First-principles data

GW (G0W0 from r2SCAN) gives La2ZnO2Te2 (space group P-4m2) a theoretical band gap of 2.94 eV.